A Ga atom (bonded to 4 O; to 5 O without the defect; 2.59 Å from the defect) at an O vacancy (charge +2; the missing O was bonded to 3 Ga; nearest metals Ga at 2.1 Å, Ga at 2.1 Å, Ga at 2.6 Å, Ga at 2.8 Å and Zn at 2.9 Å) in a-GaZnO (Ga:Zn = 2:1) was studied in r²SCAN (remark: such values missed their lab check; a learned potential made the glass), where its ⁷¹Ga quadrupolar coupling constant C_Q equals 14.2 MHz and its asymmetry ηQ of the quadrupole coupling tensor equals 0.86. A Ga atom (bonded to 4 O; 3.54 Å from the defect) at an O vacancy (charge +2; the missing O was bonded to 3 In; nearest metals In at 2.2 Å, In at 2.5 Å, In at 3.1 Å, Ga at 3.5 Å and In at 3.5 Å) in In-Ga-Zn oxide (amorphous, 3:1:1 metal atomic ratio) was studied in r²SCAN (remark: such values missed their lab check; a learned potential made the glass), where its ⁷¹Ga quadrupolar coupling constant C_Q equals -23.0 MHz and its asymmetry ηQ of the quadrupole coupling tensor equals 0.77. Within HSE06 on r²SCAN geometries, a Ga atom (neighbours O at 1.87, 1.92, 1.96 and 2.02 Å; H at 1.73 Å; nearest metal In at 3.03 Å; 1.73 Å from the defect) at interstitial H (charge -1; as H on metal; nearest metals Ga at 1.7 Å, In at 1.9 Å, In at 2.3 Å, Zn at 3.2 Å and Ga at 3.5 Å) in In-Ga-Zn oxide (amorphous, 3:1:2 metal atomic ratio) (remark: such values missed their lab check; a learned potential made the glass; usually not the lowest form at this charge) is found to have a ⁷¹Ga quadrupolar coupling constant C_Q of 12.9 MHz and an asymmetry ηQ of the quadrupole coupling tensor of 0.71. A Ga atom (bonded to 5 O at 1.84 to 2.05 Å) in a-InGaO (In:Ga = 2:1) (defect-free, quenched sample 4) was studied in r²SCAN with semicore states (remark: such values missed their lab check; a learned potential made the glass), where its ⁷¹Ga quadrupolar coupling constant C_Q equals 16.6 MHz.